| crystal | symmetry | system | functional | remark | isotropic hyperfine parameter a for zirconium-91 [MHz] |
|---|---|---|---|---|---|
| monoclinic zirconium(IV) oxide | - | point defect Ge_Zr, charge +1, spin 1/2, about C1 symmetry, nucleus: Zr with 7 O at 2.03 to 2.22 Å, 2.21 Å from the atom with the most spin | DFT-HSE06 | the isotropic part is numerically unsure by about 3 MHz; the isotropic part lacks core polarization | 9.57 |
| HfZrO4 | Pc | vacancy of O, polar orthorhombic phase, Hf and Zr in alternate (001) planes, charge +1, spin 1/2, on the O site with 1 Hf and 2 Zr at a mean 2.11 Å, about C1 symmetry, nucleus: Zr with 6 O at 2.01 to 2.25 Å, 3.94 Å from the atom with the most spin | PBEsol on HSE06 geometries | the isotropic part is numerically unsure by about 3 MHz; the isotropic part lacks core polarization | -30.5 |